Within r2SCAN, the (110) surface of Mn6AlSi (P4/mmm) is found to have an E_surf of 2.07 J/m².
The (010) surface of Cu2HgSiTeS3 (Cm) was studied in r2SCAN, where its E_surf equals 0.39 J/m².
Within PBEsol, the (110) surface of Mg3Ir4Al (Im-3m) is found to have an E_surf of 2.00 J/m².
Within r2SCAN, the (11-20) surface of Co3RhSn3Ge3Te6 (R3) (non-spin-polarized) (remark: may be polar) is found to have an E_surf of 0.88 J/m².
Within r2SCAN, the (301) surface of CsKHfMoN4 (P213) is found to have an E_surf of 1.38 J/m².
The (101) surface of TaSi2 (I4/mmm) was studied in PBEsol, where its E_surf equals 2.37 J/m².
The (11-2) surface of Li5SiSb4 (C2/m) was studied in r2SCAN, where its E_surf equals 0.35 J/m².
The (110) surface of SiS2F12 (Pnnm) was studied in r2SCAN+rVV10, where its E_surf equals 0.18 J/m².
Within PBEsol, the (010) surface of KCaAg8Au2 (Pmmm) is found to have an E_surf of 0.79 J/m².
The (10-17) surface of TiFe5Si4 (R-3m) (no spin) was studied in r2SCAN, where its E_surf equals 2.60 J/m².
Within r2SCAN, the (210) surface of orthorhombic dicalcium silicide is found to have an E_surf of 0.82 J/m².
The (12-30) surface of Ba3MgTe2S3 (P63/m) was studied in r2SCAN+rVV10, where its E_surf equals 0.48 J/m².